| formula | space group | case | theory | remark | result | experiment |
|---|---|---|---|---|---|---|
| Cd3Sn3WO12 | R3 | neutral O vacancy defect (site 1 of 4), periodic cell with 38 atoms | vdW-DF2 | - | theoretical largest eigenvalue gap in the neighborhood of the Fermi level 1.442 eV; theoretical HOMO-LUMO gap 1.442 eV | - |
| Ga3Al2B3P8 | P222 | neutral Al-on-B antisite (site 1 of 3), periodic cell with 32 atoms | DFT-HSE06 | - | theoretical largest eigenvalue gap in the neighborhood of the Fermi level 1.740 eV; theoretical HOMO-LUMO gap 1.740 eV | - |
| MgZnGa4O8 | C2/m | Cd substituting for Ga (4-fold site), 1 in 8 | M05 | - | theoretical largest eigenvalue gap in the neighborhood of the Fermi level 2.475 eV; net spin magnetic moment per cell 1 μB; maximum atom-resolved spin moment 0.321 μB | undoped Zn0.5Mg0.5Ga2O4 (alloy, spinel, Fd-3m): optical gap = 4.75 eV (single crystal, 298 K, direct, from α² extrapolation, optical absorption) |
| W3Se2Te4 | P-6m2 | - | DFT-PBEsol | - | theoretical largest eigenvalue gap in the neighborhood of the Fermi level 0.440 eV; theoretical HOMO-LUMO gap 0.440 eV | - |
| B6PAs3Sb2 | P3m1 | neutral P vacancy defect, periodic cell with 48 atoms | DFT-HSE06 | doubtful: the cell, or its vacuum, may be too small for this result | theoretical largest eigenvalue gap in the neighborhood of the Fermi level 0.882 eV; theoretical HOMO-LUMO gap 0.882 eV; maximum atom-resolved spin moment 0.343 μB | - |
| AsS2 | P21 | - | r²SCAN+rVV10 | - | theoretical largest eigenvalue gap in the neighborhood of the Fermi level 1.436 eV; theoretical HOMO-LUMO gap 1.436 eV | - |
| Rb2CaZnF6 | Fm-3m | Br substituting for F, 1 in 24 | r²SCAN+D3(BJ) | - | theoretical largest eigenvalue gap in the neighborhood of the Fermi level 5.658 eV; theoretical HOMO-LUMO gap 5.658 eV | - |
| CoC6N6H8O2 | C2/m | - | HSEsol | - | theoretical largest eigenvalue gap in the neighborhood of the Fermi level 3.982 eV; theoretical HOMO-LUMO gap 3.982 eV; maximum atom-resolved spin moment 2.705 μB | - |
| CaSn2S4 | Ama2 | Bi atom occupying a Sn lattice site (4-fold site), 25% Bi-doped | MN15-L | - | theoretical largest eigenvalue gap in the neighborhood of the Fermi level 0.454 eV; theoretical HOMO-LUMO gap 0.000 eV | - |
| Ca2TeF2 | I4/mmm | - | rMS-RPBEl | - | theoretical largest eigenvalue gap in the neighborhood of the Fermi level 1.872 eV; theoretical HOMO-LUMO gap 1.872 eV | - |
| ZrNH | F-43m | neutral H vacancy defect, periodic cell with 48 atoms | DFT-HSE06 | - | theoretical largest eigenvalue gap in the neighborhood of the Fermi level 2.494 eV; theoretical HOMO-LUMO gap 0.000 eV | - |
| CoAsS | P213 | - | LAK | - | theoretical largest eigenvalue gap in the neighborhood of the Fermi level 1.332 eV; theoretical HOMO-LUMO gap 1.332 eV | CoAsS (cobaltite, Pca21): band gap = 0.6 eV (298 K) |
| AlNbO4 | P2 | - | DFT-HSE06 | - | theoretical largest eigenvalue gap in the neighborhood of the Fermi level 4.759 eV; theoretical HOMO-LUMO gap 4.759 eV | - |
| SbSBr | C2/m | neutral Br vacancy defect, periodic cell with 36 atoms | DFT (LDA) | - | theoretical largest eigenvalue gap in the neighborhood of the Fermi level 1.031 eV; theoretical HOMO-LUMO gap 0.000 eV | undoped SbSBr (Pnma): optical gap = 2.22 eV (optical absorption) |
| NaRhSe2 | R3m | Cl atom occupying a Se lattice site (site 1 of 2), 12.5% Cl-doped | DFT-HSE06 | - | theoretical largest eigenvalue gap in the neighborhood of the Fermi level 1.188 eV; theoretical HOMO-LUMO gap 0.000 eV | - |
| Cd6SSe2Te3 | Pmm2 | - | DFT-HSE06 | - | theoretical largest eigenvalue gap in the neighborhood of the Fermi level 1.334 eV; theoretical HOMO-LUMO gap 1.334 eV | - |
| Fr2MnCl4 | I4/mmm | Br atom occupying a Cl lattice site (next to 1 Mn), 1/16 substitution | r²SCAN+rVV10 | - | theoretical largest eigenvalue gap in the neighborhood of the Fermi level 3.727 eV; theoretical HOMO-LUMO gap 3.727 eV | - |
| Ag2HgSiSe3Te | Cm | - | DFT-r2SCAN | - | theoretical largest eigenvalue gap in the neighborhood of the Fermi level 0.253 eV; theoretical HOMO-LUMO gap 0.253 eV | - |
| geikielite (MgTiO3) | R-3 | Na substituting for Mg, 1 in 8 | DFT-HSE06 | - | theoretical largest eigenvalue gap in the neighborhood of the Fermi level 4.804 eV; theoretical HOMO-LUMO gap 0.000 eV; net spin magnetic moment per cell 1 μB; maximum atom-resolved spin moment 0.119 μB | undoped MgTiO3 (geikielite, R-3): band gap = 3.7 eV |
| Cd3HgTe4 | Amm2 | Se atom occupying a Te lattice site (next to 4 Cd), 1/16 substitution | DD-RSH-CAM | - | theoretical largest eigenvalue gap in the neighborhood of the Fermi level 1.135 eV; theoretical HOMO-LUMO gap 1.135 eV | Cd0.75Hg0.25Te (alloy, F-43m): optical gap = 1.15 eV (film, electrodeposited as x = 0.72, annealed at 300 C with Hg loss, optical absorption) |
| K2MgSnTe4 | I-42m | Sr substituting for K, 1 in 8 | DFT-PBEsol | - | theoretical largest eigenvalue gap in the neighborhood of the Fermi level 0.640 eV; theoretical HOMO-LUMO gap 0.000 eV | - |
| In2Al5As4Sb3 | Cm | - | DFT-HSE06 | - | theoretical largest eigenvalue gap in the neighborhood of the Fermi level 0.304 eV; theoretical HOMO-LUMO gap 0.304 eV | - |
| InGaAl2N4 | I-42m | - | DFT-HSE06 | - | theoretical largest eigenvalue gap in the neighborhood of the Fermi level 3.164 eV; theoretical HOMO-LUMO gap 3.164 eV | - |
| ZrNbNO3 | P21 | - | DFT-r2SCAN | - | theoretical largest eigenvalue gap in the neighborhood of the Fermi level 2.847 eV; theoretical HOMO-LUMO gap 2.847 eV | - |